First-principles data

When a shorted capacitor of wurtzite Al0.67Sc0.33N (0001) between IrO2-ended SrIrO3(001) electrodes (8 cation planes thick, ordered alloy with zigzag chains of the rarer cation, cubic perovskite SrIrO3 strained to fit the film, single domain, polarity named as it started, at the interface that the polarization points away from) is calculated with r2SCAN+rVV10 (remark: not checked against measurements; the electrode is strained by up to 5.1%; the film didn't stay uniform, so its phase and any polarization are only the starting ones; an electrode reconstructed; an interface reacted; the film reconstructed here), the number of contacts per unit area between film Sc and electrode O atoms is 8.4 per nm², the length of the shortest contact between scandium in the film and oxygen in the electrode is 1.95 Å, the average contact length d<sub>avg</sub> from scandium in the film to oxygen in the electrode is 2.14 Å, the number of contacts per unit area between film Al and electrode Ir atoms is 2.4 per nm², the length of the shortest contact between aluminum in the film and iridium in the electrode is 2.32 Å and the average contact length d<sub>avg</sub> from aluminum in the film to iridium in the electrode is 2.71 Å.